a-InGaZnO₄ (cooling rate 270 K/ps), Ga atom (bonded to 6 O; 3.51 Å from the defect) at an O vacancy holding one H (charge +1; as H on metal; the missing O was bonded to 2 In and 2 Zn; nearest metals Zn at 1.8 Å, Zn at 1.8 Å, In at 2.6 Å, In at 2.7 Å and Ga at 2.8 Å) by LAK on r²SCAN geometries (remark: such values missed their lab check; a learned potential made the glass; the sign means little, as η is near 1) → ⁷¹Ga NMR quadrupolar coupling parameter C_Q 8.8 MHz
amorphous In-Ga-Zn oxide (In:Ga:Zn = 1:1:2), Ga atom (bonded to 4 O; 3.84 Å from the defect) at an O vacancy (charge 0; the missing O was bonded to 1 In and 2 Zn; nearest metals In at 1.8 Å, Zn at 1.8 Å, Zn at 2.2 Å, Zn at 2.8 Å and In at 3.4 Å) by r²SCAN (remark: such values missed their lab check; a learned potential made the glass) → ⁷¹Ga NMR quadrupolar coupling parameter C_Q -13.1 MHz, η_Q 0.48
amorphous Ga2O3, Ga atom (bonded to 4 O at 1.85 to 1.89 Å) (the lower in coupling of 2 such), defect-free, quenched sample 1 by r²SCAN (remark: such values missed their lab check; a learned potential made the glass) → ⁷¹Ga NMR quadrupolar coupling parameter C_Q -12.2 MHz, η_Q 0.88
amorphous Ga-Zn oxide (Ga:Zn = 2:1), Ga atom (bonded to 4 O; 3.78 Å from the defect) at an O vacancy holding two H (charge 0; as two H on metals; the missing O was bonded to 3 Ga; nearest metals Ga at 1.9 Å, Ga at 2.0 Å, Ga at 2.4 Å, Ga at 3.3 Å and Ga at 3.4 Å) by HSE06 on r²SCAN geometries (remark: such values missed their lab check; a learned potential made the glass) → ⁷¹Ga NMR quadrupolar coupling parameter C_Q 29.3 MHz
non-crystalline In–Ga–Zn oxide with [In]:[Ga]:[Zn] = 1:3:2, Ga atom (bonded to 4 O; 3.96 Å from the defect) at an O vacancy holding two H (charge 0; as two H on metals; the missing O was bonded to 2 Ga and 1 Zn; nearest metals Ga at 1.7 Å, Zn at 2.0 Å, Ga at 2.0 Å, Ga at 3.1 Å and In at 3.4 Å) by LAK on r²SCAN geometries (remark: such values missed their lab check; a learned potential made the glass) → ⁷¹Ga NMR quadrupolar coupling parameter C_Q 18.1 MHz
amorphous In-Ga-Zn oxide (In:Ga:Zn = 1:3:6), Ga atom (bonded to 5 O; 3.94 Å from the defect) at interstitial H (charge -1; as a hydroxyl; nearest metals Zn at 2.4 Å, Zn at 2.4 Å, Zn at 2.6 Å, Zn at 2.7 Å and In at 2.7 Å) by HSE06 on r²SCAN geometries (remark: such values missed their lab check; a learned potential made the glass; it may ionize in a larger cell; metals trap two of the electrons, and in HSE06 such forms are almost never as stable as charge +1; the sign means little, as η is near 1) → ⁷¹Ga NMR quadrupolar coupling parameter C_Q -13.6 MHz
non-crystalline In–Ga–Zn oxide with [In]:[Ga]:[Zn] = 1:2:1, Ga atom (bonded to 4 O; 3.67 Å from the defect) at an O vacancy (charge 0; the missing O was bonded to 2 Ga and 1 Zn; nearest metals Zn at 1.6 Å, Ga at 1.6 Å, Ga at 1.6 Å, Ga at 3.1 Å and Ga at 3.3 Å) by LAK on r²SCAN geometries (remark: such values missed their lab check; a learned potential made the glass; the sign means little, as η is near 1) → ⁷¹Ga NMR quadrupolar coupling parameter C_Q 21.6 MHz
non-crystalline In–Ga–Zn oxide with [In]:[Ga]:[Zn] = 2:1:1, Ga atom (bonded to 4 O at 1.83 to 1.89 Å), quenched sample no. 5, free of defects by r²SCAN with semicore states (remark: such values missed their lab check; a learned potential made the glass) → ⁷¹Ga NMR quadrupolar coupling parameter C_Q -18.5 MHz
non-crystalline In–Ga–Zn oxide with [In]:[Ga]:[Zn] = 2:2:1, Ga atom (bonded to 5 O; 3.58 Å from the defect) at interstitial H (charge -1; as a hydroxyl; nearest metals Ga at 2.4 Å, In at 2.6 Å, In at 2.7 Å, In at 3.2 Å and In at 3.2 Å) by LAK on r²SCAN geometries (remark: such values missed their lab check; a learned potential made the glass; metals trap two of the electrons, and in HSE06 such forms are almost never as stable as charge +1; includes a lasting rearrangement of the glass) → ⁷¹Ga NMR quadrupolar coupling parameter C_Q 8.3 MHz